Calculated properties

r²SCAN ΔSCF gives an O atom (bonded to 2 Zr at 2.02 to 2.04 Å and 1 W at 2.17 Å; 2.7 Å from the defect's centre; 2.1 Å into the orthorhombic Hf0.5Zr0.5O2 from the electrode's outer plane that the polarization points towards) at Cl on O's site (1.5 Å into the orthorhombic Hf0.5Zr0.5O2 from the electrode's outer plane that the polarization points towards) in a stack of o-phase Hf0.5Zr0.5O2 with W(001) top and bottom electrodes and 6.0 added O per nm² (remark: atoms' shifts narrowly missed their lab check; one small model of the interface; the stack has a lower, rebuilt form; includes a wider rearrangement of the stack) an O 1s core-level shift relative to the same atom in the defect-free structure of 0.41 eV.
HSE06 ΔSCF on r²SCAN geometries gives an O atom (neighbours Zn at 1.88 Å (which has 4 O), Zn at 2.04 Å (4 O), In at 2.12 Å (6 O), Zn at 2.14 Å (5 O)) in amorphous In-Ga-Zn oxide (In:Ga:Zn = 1:1:2) (defect-free, quenched sample 6) (remark: not checked against measurements; a learned potential made the glass) an O 1s core-level binding energy shift relative to the O average in the defect-free film of 0.02 eV.
LAK ΔSCF on r²SCAN geometries gives an O atom (of a hydroxyl; neighbours Ga at 1.96 Å (which has 4 O), In at 2.23 Å (5 O), Zn at 2.25 Å (4 O); H at 0.969 Å; 0.97 Å from the defect) at interstitial H (charge -1; as a hydroxyl; nearest metals Ga at 2.4 Å, Zn at 2.6 Å, In at 2.6 Å, Ga at 3.0 Å and Ga at 3.1 Å) in amorphous InGaZnO4 of low density (4.75 g/cm³) (remark: a learned potential made the glass; metals trap two of the electrons, and in HSE06 such forms are almost never as stable as charge +1; includes a lasting rearrangement of the glass; without the cell's charged background, about 0.2 eV higher per unit of positive charge) an O 1s core-level binding energy shift relative to the O average in the defect-free film of 1.98 eV.
HSE06 ΔSCF gives an O atom (bonded to 3 Al at 1.76 to 1.89 Å; 2.7 Å from the defect's centre; 2.4 Å into the amorphous Al2O3 from the interface) at an O vacancy (charge +2; 2.0 Å into the amorphous Al2O3 from the interface) in a stack of amorphous Al2O3 on amorphous InGaZnO4 (remark: atoms' shifts narrowly missed their lab check; one small model of the interface; includes a wider rearrangement of the stack; the band offset between the layers probably has the wrong sign) an O 1s binding energy shift relative to the average inside the defect-free amorphous InGaZnO4 of 0.47 eV.
PBEsol ΔSCF on r²SCAN geometries predicts that a substitutional Au impurity at the Ga site (AuGa) in β-gallium(III) oxide [#12] (charge 0, on the Ga site with 6 O at 1.94 to 2.07 Å, atom: O with 2 Ga at 1.79 to 1.86 Å, 2.5 Å from the defect) (remark: such values missed their lab check) has a ΔEB(O 1s) relative to the same site in the perfect lattice of -1.08 eV and a ΔEB(O 1s) relative to the perfect-crystal O site average of -1.30 eV.
PBEsol ΔSCF on r²SCAN+rVV10 geometries gives an O atom (in a molecule with no bond to the surface; bonded to C; accepting an H bond from O) of intact adsorbed HCOOH on Si(100)-(2×1), with one OH and one H on each dimer, and every OH on the same side of the row (coverage 0.85 per nm²) (remark: not checked against measurements; at best metastable, as a reacted form is lower; less sure, as electrons probably drifted into a level that the hole pulls down) an O 1s binding energy shift relative to O bonded to C in gas-phase HCOOH of -2.01 eV.
PBEsol ΔSCF on HSE06 geometries gives an O atom (bonded to 3 Hf at 2.12 to 2.34 Å; 3.5 Å from the defect's centre; 2.1 Å into the amorphous HfO2 from the interface) at an O vacancy (charge +2; 4.4 Å into the amorphous HfO2 from the interface) in a stack of amorphous In3GaZn2O8 capped with amorphous HfO2 (remark: atoms' shifts narrowly missed their lab check; one small model of the interface; includes a wider rearrangement of the stack; atoms move off their sites; the defect has rebonded away from its first site) an O 1s core-level shift relative to the same atom in the defect-free structure of 0.98 eV, an O 1s initial-state shift referenced to the same atom without the defect of 1.11 eV and a final-state component of the O 1s CLS vs. the same atom in the defect-free cell of -0.13 eV.
LAK ΔSCF on r²SCAN geometries gives an O atom (neighbours Ga at 1.84 Å (which has 4 O), Zn at 2.04 Å (4 O), Zn at 2.06 Å (4 O), In at 2.20 Å (6 O); 3.68 Å from the defect) at an O vacancy (charge +2; the missing O was bonded to 2 In, 1 Ga and 1 Zn; nearest metals In at 2.0 Å, Zn at 2.2 Å, Ga at 2.3 Å, In at 2.7 Å and Zn at 3.3 Å) in amorphous mixed oxide of indium, gallium and zinc in the atomic proportions 1:3:6 (remark: not checked against measurements; a learned potential made the glass; includes a lasting rearrangement of the glass; without the cell's charged background, about 0.2 eV higher per unit of positive charge) an O 1s core-level binding energy shift relative to the O average in the defect-free film of 0.29 eV.